DFT results

Q: What does HSE06@PBE give for a neutral In vacancy (site 2 of 2) in InAlGaN3 (space group Pmm2) (24-atom cell) (remark: doubtful)?
A: The calculated largest eigenvalue gap in the neighborhood of the Fermi level is 0.789 eV.

Q: What does GFN1-xTB (tight binding) give for Ge7C (space group C2/m)?
A: The electronic DOS in a window of about ±0.4 eV centered on the Fermi energy is 0.105 states/eV per atom.

Task: estimate the PBEsol result for the (11-20) surface plane of titanium phosphide (TiP) (space group P6_3/mmc) (3.5 Å film).
Answer: work function 4.98 eV

Q: What does HSE06 give for Ca2Ti2MnO8 (space group C2/m)?
A: The maximum atom-resolved spin moment is 2.615 μ_B.